Calculated properties

At the rev-vdW-DF2//r2SCAN+rVV10 level, the reaction Hf(NMe2)4 → Hf(NMe2)3* + NMe2* (Hf(NMe2)4 = tetrakis(dimethylamido)hafnium) at a full inhibitor layer of benzenethiol (bound by PhSH → C6H5* + S* + ½ H2; 1.9 per nm²) on clean Ru(0001) (1.57 nm² periodic slab model) (remark: not checked against measurements; an unconfirmed saddle; the inhibitors move aside, over an unknown barrier) shows an apparent activation energy relative to the separated reactants of 1.65 eV, a barrier height measured from the adsorbed state of 2.40 eV and a change in transition-state energy due to the inhibitor (inhibited − uninhibited, most favorable site on each) of 4.21 eV.
At the optB88-vdW//r2SCAN+rVV10 level, the reaction O-H* + SiH2I2 → O-SiH2I* + HI at a full inhibitor layer of (dimethylamino)trimethylsilane (bound by SiMe3(NMe2) + H* → SiC3H9* + C2H7N; 0.7 per nm²) on methylated amorphous SiO2 (a model of SiOCH), with 2.8 Si-CH3 and 1.4 OH per nm² (1.45 nm² cell) (remark: not checked against measurements; one patch of a glass that a learned potential made; the slab may have a lower form) shows an apparent activation energy relative to the separated reactants of 0.65 eV, a barrier height measured from the adsorbed state of 1.38 eV, a change in transition-state energy due to the inhibitor (inhibited − uninhibited, most favorable site on each) of 0.50 eV, a reaction energy with the products still adsorbed, referenced to the separated reactants of -0.37 eV and a ΔE, separated reactants → separated products of -0.04 eV.
At the rev-vdW-DF2//r2SCAN+rVV10 level, the reaction [C11H19O2]* + HfCp(NMe2)3 → NMe2* + [C11H19O2]Hf(C5H5)(NMe2)2* (HfCp(NMe2)3 = (cyclopentadienyl)tris(dimethylamido)hafnium) at a full inhibitor layer of 2,2,6,6-tetramethyl-3,5-heptanedione (enol) (bound by Hthd → C11H19O2* + ½ H2; 1.3 per nm²) on clean W(110) (1.48 nm² periodic slab model) (remark: not checked against measurements; from a constrained structure, not a true saddle) shows an apparent activation energy relative to the separated reactants of 5.58 eV and a barrier height measured from the adsorbed state of 6.18 eV.
At the r2SCAN+rVV10 level, the reaction Si-C + HF → Si-F + H-C of one molecule with one Si-C bond in hydrogenated amorphous silicon carbide (SiC:H) with 42% H (modelled as Si40C44H60) (at one 1.95 Å bond picked as typical, with the attacked Si bonded to 1 H and 3 C, and the leaving C to 4 Si at angles of 108°, 109° and 110° to the bond) (remark: barely checked against measurements; the glass is a bond-switching model; probably about 0.2 eV too low, to judge by coupled cluster on molecules; the highest of 2 saddles; a higher saddle may lie on the way) shows a TS energy (relative to the isolated molecule and bare glass) of 1.89 eV and an activation energy E_a from the lowest-energy pre-reaction state at the bond of 2.03 eV.